Calculated properties

An O atom (neighbours Zn at 1.97 Å (which has 3 O), In at 2.16 Å (6 O), In at 2.22 Å (6 O), In at 2.34 Å (4 O); 2.93 Å from the defect) at an O vacancy with one H 4.1 Å away (charge 0; as H on metal; the missing O was bonded to 1 In, 1 Ga and 1 Zn; the metals nearest to the vacant site are In at 2.2 Å, Zn at 2.3 Å, In at 2.5 Å, Zn at 2.5 Å and Zn at 3.2 Å) in InGaZnO4 (amorphous, quench rate = 3 K/ps) was studied in DFT-r2SCAN (remark: a learned potential made the glass; the structure isn't a minimum in HSE06; it may ionize in a larger cell; this form is never the stable one in HSE06), where its s-channel spin population in the atom's projector augmented-wave sphere equals 0.008 electrons and its p spin population ρp inside the atom's PAW sphere equals 0.031 electrons.